Calculated properties

the gas-phase dissociative ionization e⁻ + TeOCl → TeO⁺ + Cl + 2 e⁻; PBE0-D3(BJ)//ωB97X-D3(BJ) (remark: not checked against measurements); thermochemical reaction threshold ΔE(0 K) 12.04 eV
pristine W(110), reaction Ru(EtCp)2 → Ru(EtCp)* + EtCp* (Ru(EtCp)2 = bis(ethylcyclopentadienyl)ruthenium) at a full inhibitor layer of acetic acid (bound by AcOH → C2H3O2* + ½ H2; 7.4 per nm²), less one molecule per cell,, simulation cell cross-section 1.48 nm²; r²SCAN+rVV10 (remark: not checked against measurements; from a constrained structure, not a true saddle; the inhibitors move aside, over an unknown barrier); TS energy relative to separated reactants 9.19 eV; ΔE‡ (from the adsorbed state) 9.64 eV; transition-state energy difference between the inhibited and uninhibited surfaces (inhibited − uninhibited, each at its best site) 12.60 eV
monoclinic HfO2 in P21/c, La on Hf's site next to interstitial H, net spin 1 μB at charge +1 and 0 μB at charge 0, in a metastable form at charge 0; HSE06 (remark: from an extrapolated curve; such values missed their lab check); Franck–Condon relaxation energy in charge state +1 after a vertical transition from charge state 0 1.06 eV; Huang–Rhys factor S for relaxation in charge state +1 from the geometry of charge state 0 34
Zn/V co-doped zinc-blende AlN (25% Zn and 12.5% V, as fractions of cation sites), stress-free, Al30Zn12V6N48 SQS supercell, one configuration; r²SCAN (remark: not checked against measurements); ΔE relative to wurtzite 35.4 meV per formula unit
ReF6 adsorbed on hydroxylated α-Al2O3(0001), with 15.3 bridging OH per nm², coverage 0.73 per nm², intact; HSE06-D3//r²SCAN+rVV10 (remark: not checked against measurements; a bond of the surface opens); adsorption energy E_ads (negative = exothermic) -1.20 eV
zinc blende SiGe, complex of a germanium vacancy and a silicon vacancy, an ordered alloy, charge -1, spin 1/2, about C1 symmetry, nucleus: Ge with 3 Si at 2.41 to 2.49 Å, 3.61 Å from the atom with the most spin; PBEsol on HSE06 geometries (remark: the ground state is unsure; sensitive to the k-mesh; rough, as it's sensitive to the k-mesh; the isotropic part lacks core polarization); isotropic component of the germanium-73 hyperfine tensor -150 MHz; ⁷³Ge axial hyperfine parameter b (defined by A∥ = a + 2b) -6.03 MHz
molybdenum tetraiodide (MoI4) in Cmc2_1; RPBE//rev-vdW-DF2 (remark: open d shells are described poorly without a U; only collinear orders in a small cell were searched); net magnetisation per formula unit 0.00 Bohr magnetons; largest atom-resolved magnetic moment 1.00 Bohr magnetons
tetragonal (P42/nmc) ZrO2 with La on 6.25% of the cation sites and Mo on 3.12% of the cation sites, stress-free, one quasi-random Zr29La2MoO64 cell; HSE06 (remark: not checked against measurements); calculated band gap Eg (counting any defect levels) 4.04 eV
oxygen vacancy in amorphous indium–zinc oxide (In:Zn atomic ratio 2:1), 168-atom supercell, sample 2; HISS + transition-state theory with r²SCAN prefactors (remark: a learned potential made the glass; not checked against measurements; the highest saddle's energy is only estimated); log D (base 10, D in cm²/s) for the +2 charge state at 100 °C -17.9; log D (base 10, D in cm²/s) for the +2 charge state at 200 °C -14.1; log D (base 10, D in cm²/s) for the +2 charge state at 300 °C -11.6; log D (base 10, D in cm²/s) for the +2 charge state at 400 °C -9.9
gas-phase dissociative electron attachment e⁻ + InMe2(CH2Ph) → InMe2 + CH2Ph⁻; B2GP-PLYP-D3(BJ)//ωB97X-D3(BJ) (remark: not checked against measurements); thermochemical reaction threshold ΔE(0 K) 1.43 eV
reactant complex of the gas-phase protolysis Al(N(CH3)2)3 + CH3OH → Al(N(CH3)2)2(CH3O) + HN(CH3)2, singlet spin state; r²SCAN-D4//ωB97X-D3(BJ) (remark: not checked against measurements); enthalpy at 298 K with respect to the infinitely separated reactants -69.4 kJ/mol
gallium zinc oxide (amorphous, 2 Ga per 1 Zn), Ga atom (neighbours O at 1.79, 1.84 and 1.90 Å; H at 1.64 Å; nearest metal Ga at 3.00 Å; 1.64 Å from the defect) at an O vacancy holding one H (charge +1; as H on metal; the missing O was bonded to 3 Ga; nearest metals Ga at 1.8 Å, Ga at 2.0 Å, Ga at 2.3 Å, Ga at 3.3 Å and Zn at 3.4 Å); HSE06 ΔSCF on r²SCAN geometries (remark: not checked against measurements; a learned potential made the glass; without the cell's charged background, about 0.2 eV higher per unit of positive charge); Ga 2p core-level shift (CLS) from the mean Ga binding energy in the pristine film 0.51 eV
Si3Ge (P-4m2) with Ga on 6.25% of the Ge sites (7.5×10²⁰ cm⁻³), ordered alloy, periodic array of neutral dopants, at the undoped r2SCAN lattice, no spin-orbit coupling; TASK on r²SCAN geometries (remark: not checked against measurements); energy of the conduction valley at 0.33 of the way from Γ to Z relative to the band edge (undoped host) 0.254 eV; change on doping in the energy of the conduction valley at 0.33 of the way from Γ to Z relative to the band edge -0.014 eV
interstitial Zn in OH-containing a-SiO2 at one OH group per six Si, in charge state 0, mean value across supercells; r²SCAN+rVV10 on r²SCAN geometries (remark: not checked against measurements; the glass is a bond-switching model; a lower path may be missing); migration energy barrier to a distance of 10 Å, referenced to the lowest site 2.33 eV
tantalum (Ta) in Im-3m, uniaxial tension along [100] superimposed on a constant hydrostatic pressure of 8 GPa, other stress components relaxed, stress and strain relative to the hydrostatic state; r²SCAN; bond length d of the most stretched Ta–Ta pair at a tensile strain of 0% 3.262 Å; bond length d of the most stretched Ta–Ta pair at a tensile strain of 1% 3.295 Å; bond length d of the most stretched Ta–Ta pair at a tensile strain of 2.5% 3.344 Å; bond length d of the most stretched Ta–Ta pair at a tensile strain of 5% 3.425 Å; bond length d of the most stretched Ta–Ta pair at a tensile strain of 7.5% 3.507 Å; bond length d of the most stretched Ta–Ta pair at a tensile strain of 10% 3.589 Å
β-silicon nitride, complex of a titanium-on-silicon substitution and a nitrogen vacancy, charge 0, spin 1/2, on the N site with 3 Si at a mean 1.73 Å, about Cs symmetry, nucleus: Si with 4 N at 1.71 to 1.74 Å, 3.17 Å from the atom with the most spin, mean of 2 alike; r²SCAN on HSE06 geometries; spin density integrated over the atom's Voronoi cell 0.001 electrons